tetragonal ordered TbSe$_{0.5}$S$_{0.5}$ (space group I4$_{1}$/amd) | DFT-LDA | spin-fluctuation repulsion μ$_{s}$: 0.06
β-AlCo | DFT-LDA | spin-fluctuation repulsion μ$_{s}$: 0.30
Rh3Te8 (space group R-3) | DFT-LDA | spin-fluctuation repulsion μ$_{s}$: 0.06
hexagonal NiV$_{3}$Zr$_{2}$ (space group P6$_{3}$/mmc) | DFT-LDA | spin-fluctuation repulsion μ$_{s}$: 0.31
Hf2CS MAX phase (space group P63/mmc) | DFT-LDA | spin-fluctuation repulsion μ$_{s}$: 0.02
hexagonal Al$_{12}$Pd$_{7}$Y$_{2}$ (space group P$\bar{6}$) | DFT-LDA | spin-fluctuation repulsion μ$_{s}$: 0.03